{"formula": "WMoPt2", "sg": "I4/mmm", "xc": "AM05", "remark": "doubtful: it includes the strain energy of another functional's geometry", "energy relative to the Pmm2 phase [meV atom⁻¹]": 63.50}
{"formula": "PtIrW2", "sg": "I4/mmm, No. 139", "xc": "WC", "remark": "doubtful: it includes the strain energy of another functional's geometry", "energy relative to the Pmm2 phase [meV atom⁻¹]": 48.67}